When SnGeSe2 (Pm) is calculated with LDA, the lowest optical phonon at the zone centre (negative if imaginary) is 55.27 cm⁻¹.
We ran MACE-MPA-0 (machine-learned potential) on Ti2PdZn (P4/mmm, tetragonal) and found that its lowest optical phonon at the zone centre (negative if imaginary) is 111.7 cm⁻¹.
When AuNi2 (Immm, orthorhombic) is calculated with MACE-MPA-0 (machine-learned potential), the lowest optical phonon at the zone centre (negative if imaginary) is 115.2 cm⁻¹.
We ran PBE on MoNiSi (F-43m) and found that its lowest optical phonon at the zone centre (negative if imaginary) is 234.2 cm⁻¹.
We ran PET-OMAD-S (machine-learned potential) on NbMo3N4 (C2/m, monoclinic) and found that its lowest optical phonon at the zone centre (negative if imaginary) is 123.0 cm⁻¹.
We ran LDA on SiC3 (P-4m2) (+4.5% biaxial strain in the (001) plane) and found that its lowest optical phonon at the zone centre (negative if imaginary) is 469.6 cm⁻¹, its mean electronic relative permittivity is 7.108 and its long-wavelength refractive index (mean over directions) is 2.666.
We ran PBEsol+D3(BJ) on wurtzite InAs and found that its lowest optical phonon at the zone centre (negative if imaginary) is 36.48 cm⁻¹.
When CdHgSSe (P3m1, trigonal) (-0.8% [0001] uniaxial strain) is calculated with MACE-MPA-0 (machine-learned potential), the lowest optical phonon at the zone centre (negative if imaginary) is 28.46 cm⁻¹.